* In3Al2NP4 (Cm), Al_i⁰ center, 30-atom simulation cell: DFT-r2SCAN largest shift of a host atom 2.142 Å
* Al5GaNP3As2 (Pm): PET-MAD-S 1.6 (machine-learned potential) volume 19.3 Å³/atom
* RhBi4(110) (P4/nbm), t_film = 6.6 Å: DFT-PBEsol surface energy 0.61 J/m2
* Ti2CoGa3 (P63/mmc): HISS theoretical band gap 0.00 eV